Computed values

## Ruddlesden-Popper TiSr2O4 (I4/mmm), pressure: 8 GPa
DFT (r2SCAN) results
change in cell volume: -4.965 %

## tetragonal SnPbO2S (P4/mmm)
DFT-PBEsol results
lowest optical phonon frequency at Γ (imaginary shown as negative): -165.8 1/cm